According to vdW-DF2, the point defect S_Br in Na4PBr (#166) (1 of 4 replaced) (remark: doubtful) has a net magnetic moment of the simulation cell (spin only) of 0.002 μ_B and a maximum local spin moment of 0.001 μ_B.